First-principles data

Task: estimate the r2SCAN meta-GGA result for TaWMo<sub>2</sub> in Immm.
Answer: D(E<sub>F</sub>) with spin-orbit interaction 0.38 per eV per atom

Task: estimate the r2SCAN+rVV10 result for Ba<sub>2</sub>InAsS<sub>5</sub> in Cmc2<sub>1</sub>.
Answer: cell volume per atom 25.7 Å³ per atom

Task: estimate the r2SCAN meta-GGA result for YRhC<sub>2</sub> in Amm2.
Answer: PDOS(E<sub>F</sub>) of yttrium 4d orbitals per eV per atom of Y 0.19, PDOS(E<sub>F</sub>) of rhodium 4d orbitals per eV per atom of Rh 0.28 and PDOS(E<sub>F</sub>) of carbon 2p orbitals per eV per atom of C 0.093

Task: estimate the r2SCAN with spin–orbit coupling result for NaCaBr<sub>2</sub>Cl in Cmcm.
Answer: valence-band spin splitting Δ<sub>v</sub> 0.00 meV, valence-band spin-splitting constant 0.00 eV Å, spin splitting of the conduction band 0.00 meV and conduction-band spin-splitting coefficient α 0.00 eV Å